Simulation summary

| compound | symmetry | functional | result |
|---|---|---|---|
| LaCoIn4 | Pmma, no. 51 | r²SCAN | mean Bader atomic volume of lanthanum 24.6 Å³; mean Bader atomic volume of cobalt 16.4 Å³; mean Bader atomic volume of indium 23.9 Å³ |
| MgAg3Al3 | R-3, no. 148 | r²SCAN | mean Bader atomic volume of magnesium 6.3 Å³; mean Bader atomic volume of silver 27.8 Å³; mean Bader atomic volume of aluminum 14.2 Å³ |
| TiTaNi | Fmmm, no. 69 | r²SCAN | mean Bader atomic volume of titanium 11.0 Å³; mean Bader atomic volume of tantalum 18.6 Å³; mean Bader atomic volume of nickel 15.4 Å³ |
| SrCoP | P4/nmm, no. 129 | r2SCAN+rVV10 | mean Bader atomic volume of strontium 27.7 Å³; mean Bader atomic volume of cobalt 11.7 Å³; mean Bader atomic volume of phosphorus 25.6 Å³ |